{"compound": "Ca4MgAg5", "space_group": "P4/mmm", "system": "In substituting for Mg, 1 in 4", "method": "MACE-MPA-0 (machine-learned potential)", "substitution energy [eV]": 0.13}